At the vdW-DF2 level, the (110) surface of Nb5W4Mo [P4/mmm] (4.5 Å film) (remark: doubtful) shows an average DOS within approximately ±0.2 eV of the Fermi level of 1.519 states/eV per atom.